O-vacancy–2H complex near the interface of a SiO₂ overlayer on the polar Al₀.₂₅Ga₀.₇₅N faces, 1.0 Å into the amorphous SiO2 from interface 1, the metal face, (0001), of Al0.25Ga0.75N against SiO2 by r2SCAN meta-GGA (remark: one site in one model; a metastable level in HSE06; the same calculation in HSE06 missed its lab check) → +2/+1 CTL relative to the Al₀.₂₅Ga₀.₇₅N VBM 2.63 eV, +1/0 CTL relative to the Al₀.₂₅Ga₀.₇₅N VBM 0.30 eV